Compound  Symmetry  Method  Density of states within about 0.2 eV of the Fermi energy [states/eV per atom]
ZrV2NiSi2  R-3m  TM  0.981